Computed values

With HSE, we obtain for a cobalt dopant on a silicon site (Co_Si) in 4H-SiC (on the hexagonal site of Si, net spin 0 μB at charge +1 and 1 μB at charge 0) (remark: a lower electronic state was found; such values missed their lab check) a Franck–Condon relaxation energy in charge state +1 after a vertical transition from charge state 0 of 0.44 eV, a Huang–Rhys factor in charge state +1, starting from the geometry of charge state 0 of 6.5, an effective phonon energy ħΩ in charge state +1, along the +1/0 configuration coordinate of 61 meV, a Franck–Condon relaxation energy in charge state 0 after a vertical transition from charge state +1 of 0.43 eV, a Huang–Rhys factor in charge state 0, starting from the geometry of charge state +1 of 6.5 and an effective phonon energy ħΩ in charge state 0, along the +1/0 configuration coordinate of 59 meV.

With HSE, we obtain for a complex of an interstitial hydrogen atom and a germanium dopant on a gallium site (H_i–Ge_Ga) in wurtzite GaN (net spin 0 μB at charge +2 and 1 μB at charge +1, in a metastable form at charge +2) (remark: one charge is never the lowest (negative U); the pair isn't bound at some charges; such values missed their lab check) a Franck–Condon relaxation energy in charge state +2 after a vertical transition from charge state +1 of 1.33 eV, a Huang–Rhys factor in charge state +2, starting from the geometry of charge state +1 of 45, an effective phonon energy ħΩ in charge state +2, along the +2/+1 configuration coordinate of 27 meV, an effective phonon energy ħΩ in charge state +1, along the +2/+1 configuration coordinate of 29 meV and a luminescence band width at 0 K for capture of a hole by the defect with charge +1 of 0.40 eV.

With HISS, we obtain for an interstitial iridium atom (Ir_i) in β-Si3N4 (P63/m) (net spin 1 μB at charge +2 and 2 μB at charge +1) (remark: such values missed their lab check) a Franck–Condon relaxation energy in charge state +2 after a vertical transition from charge state +1 of 1.19 eV, a Huang–Rhys factor in charge state +2, starting from the geometry of charge state +1 of 20, an effective phonon energy ħΩ in charge state +2, along the +2/+1 configuration coordinate of 54 meV, a Franck–Condon relaxation energy in charge state +1 after a vertical transition from charge state +2 of 1.21 eV, a Huang–Rhys factor in charge state +1, starting from the geometry of charge state +2 of 23 and an effective phonon energy ħΩ in charge state +1, along the +2/+1 configuration coordinate of 46 meV.

With HSE, we obtain for a rhenium dopant on a silicon site (Re_Si) in α-quartz SiO2 (net spin 2 μB at charge +1 and 1 μB at charge 0) (remark: such values missed their lab check) a Franck–Condon relaxation energy in charge state +1 after a vertical transition from charge state 0 of 1.33 eV, a Huang–Rhys factor in charge state +1, starting from the geometry of charge state 0 of 48, an effective phonon energy ħΩ in charge state +1, along the +1/0 configuration coordinate of 22 meV, a Franck–Condon relaxation energy in charge state 0 after a vertical transition from charge state +1 of 1.50 eV, a Huang–Rhys factor in charge state 0, starting from the geometry of charge state +1 of 43 and an effective phonon energy ħΩ in charge state 0, along the +1/0 configuration coordinate of 29 meV.